First-principles data

slab model of the tetragonal HfO2 (100) surface (P42/nmc, free-standing, 8 cation layers), H2O adsorbed on both surfaces at 3 per 37 Å² each, indexed to lattice parameters 3.6, 3.6 and 5.2 Å by one-shot HSE06 on r2SCAN+rVV10 orbitals and geometries (remark: the same calculation in r2SCAN+rVV10 missed its lab check; it may have no barrier to the lower form; only metastable) => surface energy per unit area (mean of both faces, relative to the crystal and free H2O at 0 K) -0.2 J m⁻²
a free-standing (100) film of 6 cation layers cut from monoclinic (P21/c) Hf0.5Zr0.5O2, Hf and Zr in alternate planes, with 1 H2O taken up on each face per 27 Å² cell by r2SCAN+rVV10 (remark: this method missed its lab check) => surface energy per unit area (mean of both faces, relative to the crystal and free H2O at 0 K) 0.9 J m⁻², integral adsorption energy per H2O, starting from the uncovered film (negative for exothermic uptake) -1.978 eV